DFT results

1. Ag single adatom on anatase TiO2 (101), no adsorbates: r2SCAN+rVV10 adatom–O bond length (shortest) at the lowest-barrier diffusion transition state 2.40 angstrom, Δz from the clean surface's topmost atom, at the saddle point of the hop with the lowest activation energy 1.94 angstrom, q_Bader(TS), lowest-barrier hop 0.15 e, absolute Hirshfeld spin moment of the adatom at the saddle point of the easiest hop 0.68 μ_B
2. isolated Sb adatom on the bare MgO(100) surface: r2SCAN+rVV10 adatom–O bond length (shortest) at the lowest-barrier diffusion transition state 3.34 angstrom, Δz from the clean surface's topmost atom, at the saddle point of the hop with the lowest activation energy 2.99 angstrom, q_Bader(TS), lowest-barrier hop -0.06 e, absolute Hirshfeld spin moment of the adatom at the saddle point of the easiest hop 2.61 μ_B
3. isolated In adatom on TiN(111) with O adsorbed at full coverage on the would-be N sites of the next layer: r2SCAN+rVV10 (remark: an idealized termination) shortest distance to an O atom at the most stable adsorption site 2.49 angstrom, zad − z_top(clean) at the lowest-energy site 1.93 angstrom, Bader charge at the lowest-energy site 0.84 e, magnitude of the adatom's Hirshfeld magnetic moment (spin only) at the lowest-energy site 0.00 μ_B